Crystal & System & Method & Remark & Effective correlation energy U (charge +1) [eV] \\
\hline
H interstitial (H_i) near the interface, nitrided SiO₂ on 4H-SiC polar faces & in a-SiO₂ at a distance of 1.1 Å from interface 1, where the 4H-SiC (0001) Si face meets nitrided SiO₂, attached to 1 C when q = +2 and 1 Si when q = -1 & HSE06 hybrid DFT & one site in one model; includes a wider rearrangement of the stack; this method missed its lab check & 2.07 \\